DFT results

When Cu at a substitutional site (Cu_Si) in diamond cubic silicon [Fd-3m, #227] (charge -2, spin 1/2, about Cs symmetry, nucleus: Si with 1 Cu at 2.27 Å and 3 Si at 2.33 to 2.37 Å, 3.61 Å from the atom with the most spin, mean of 2 alike) is calculated with DD-PBE0 on HSE06 geometries, the net unpaired spin inside the atomic Voronoi polyhedron is 0.068 electrons.

When a Fe dopant on an Al site (Fe_Al) in alpha-alumina [R-3c, #167] (charge -2, spin 3/2, about C3 symmetry, nucleus: Fe with 6 O at 2.02 to 2.29 Å, part of the defect and with the most spin) is calculated with PBEsol on HSE06 geometries, the net unpaired spin inside the atomic Voronoi polyhedron is 2.776 electrons.

When the Si-vacancy pair (Si_C–Va_C) in 4H-silicon carbide (4H polytype, charge +1, spin 1/2, on the quasi-cubic site of C and the quasi-cubic site of C, about C1 symmetry, nucleus: Si with 3 C at 1.87 to 1.92 Å and 1 Si at 2.56 Å, 3.3 Å from the atom with the most spin) is calculated with DFT-HSE06, the net unpaired spin inside the atomic Voronoi polyhedron is 0.060 electrons, the PAW-sphere s spin population of the atom is 0.004 electrons, the p-orbital spin population in the atom's PAW sphere is 0.015 electrons and the atomic d spin population ρd (PAW sphere) is 0.010 electrons.

When a Ga dopant on a Sn site (Ga_Sn) in rutile tin dioxide (charge +1, spin 1, about C2v symmetry, nucleus: Sn with 6 O at 2.06 to 2.07 Å, 4.68 Å from the atom with the most spin, mean of 2 alike) is calculated with DFT-HSE06, the net unpaired spin inside the atomic Voronoi polyhedron is 0.000 electrons.

When a F dopant on an O site (F_O) in ordered Hf0.5Zr0.5O2 [Pc, #7] (polar orthorhombic phase, Hf and Zr in alternate (001) planes, charge 0, spin 1/2, on the O site with 1 Hf and 2 Zr at a mean 2.11 Å, about C1 symmetry, nucleus: F with 2 Zr at 2.20 to 2.30 Å, 1 Hf at 2.23 Å and 1 O at 2.47 Å, part of the defect, 2.2 Å from the atom with the most spin) is calculated with r2SCAN on HSE06 geometries, the net unpaired spin inside the atomic Voronoi polyhedron is 0.015 electrons.

We ran DFT-HSE06 on a Ru interstitial defect (Ru_i) in monoclinic hafnium oxide (charge +1, spin 1/2, about Ci symmetry, nucleus: Ru with 4 O at 2.06 to 2.07 Å and 2 Hf at 2.52 Å, part of the defect and with the most spin) and found that its net unpaired spin inside the atomic Voronoi polyhedron is 0.857 electrons, its PAW-sphere s spin population of the atom is 0.021 electrons, its p-orbital spin population in the atom's PAW sphere is 0.001 electrons and its atomic d spin population ρd (PAW sphere) is 0.745 electrons.

We ran DD-PBE0 on HSE06 geometries on an As dopant on a Si site (As_Si) in alpha-quartz silica [P3_221, #154] (charge 0, spin 1/2, about C2 symmetry, nucleus: Si with 4 O at 1.61 to 1.62 Å, 3.09 Å from the atom with the most spin, mean of 2 alike) (remark: this charge is never the stable one) and found that its net unpaired spin inside the atomic Voronoi polyhedron is 0.003 electrons.

When P on Si's site in beta-Si3N4 [P63/m] (charge -2, spin 1/2, about C1 symmetry, nucleus: Si with 4 N at 1.72 to 1.74 Å, 5.18 Å from the atom with the most spin) is calculated with r2SCAN on HSE06 geometries (remark: this charge is never the stable one), the net unpaired spin inside the atomic Voronoi polyhedron is 0.002 electrons.

When a Ge dopant on a N site (Ge_N) in wurtzite aluminum nitride [P6_3mc, #186] (charge +1, spin 1, about Cs symmetry, nucleus: Al with 3 N at 1.86 to 1.88 Å and 1 Ge at 2.28 Å, 2.28 Å from the atom with the most spin) is calculated with r2SCAN on HSE06 geometries, the net unpaired spin inside the atomic Voronoi polyhedron is 0.051 electrons.

When the C-vacancy pair (C_N–Va_O) in sinoite (disilicon dinitride oxide) (charge 0, spin 1/2, about C1 symmetry, nucleus: Si with 2 N at 1.76 to 1.77 Å and 1 C at 1.84 Å, 1.84 Å from the atom with the most spin) is calculated with PBEsol on HSE06 geometries, the net unpaired spin inside the atomic Voronoi polyhedron is 0.019 electrons.

We ran PBEsol on HSE06 geometries on a native O interstitial (O_i) in baddeleyite (zirconia) (charge +1, spin 1/2, about C1 symmetry, nucleus: Zr with 8 O at 2.10 to 2.30 Å, 2.19 Å from the atom with the most spin) (remark: this charge is never the stable one) and found that its net unpaired spin inside the atomic Voronoi polyhedron is -0.010 electrons.

When a vacant P site (Va_P) in zincblende gallium phosphide (charge +2, spin 1/2, about C3v symmetry, nucleus: P with 4 Ga at 2.35 to 2.36 Å, 5.77 Å from the atom with the most spin, mean of 3 alike) is calculated with DFT-HSE06 (remark: this charge is never the stable one), the net unpaired spin inside the atomic Voronoi polyhedron is 0.006 electrons and the p-orbital spin population in the atom's PAW sphere is 0.004 electrons.

When a vacancy of Hf in HfSiO4 [I41/amd] (charge +1, spin 1/2, about C1 symmetry, nucleus: Si with 4 O at 1.60 to 1.70 Å, 1.7 Å from the atom with the most spin) is calculated with DFT-HSE06 (remark: the state is in doubt), the net unpaired spin inside the atomic Voronoi polyhedron is -0.005 electrons, the PAW-sphere s spin population of the atom is -0.004 electrons, the p-orbital spin population in the atom's PAW sphere is -0.009 electrons and the atomic d spin population ρd (PAW sphere) is 0.002 electrons.